Computed values

Compound & System & Method & Remark & Classical electron-capture energy barrier from the crossing of the configuration-coordinate curves, initial charge 0 [eV] & Marcus activation energy for electron capture by the defect in charge state 0 [eV] & ΔEb for h⁺ capture (Marcus), initial charge state -1 [eV] \\
\hline
alpha-Al2O3 & F on the O site (FO), μ_tot(q = 0) = 1 μB, μ_tot(q = -1) = 0 μB & HSE06 hybrid DFT & one charge is never the lowest (negative U); it has rearranged away from the named sites; one vibration describes it poorly; from an extrapolated curve; such barriers missed their lab check, and real ones can be far lower & 0.24 & 0.15 & 2.35 \\